First-principles data

* the reaction Hf(CH3O)(MeCp)2(NH)* → Hf(MeCp)2(NH)* + CH3O* on Hf/N-terminated HfN(100): rev-vdW-DF2 (remark: the barrier may be too low, as DFT didn't follow the whole path) length of the breaking Hf-O bond in the transition state 3.19 Å, magnitude of the imaginary vibrational wavenumber at the saddle point, slab kept rigid 44 1/cm, net adsorbate charge at the transition state from Bader analysis -1.28 e, zero-point energy contribution to the forward activation barrier 0.01 eV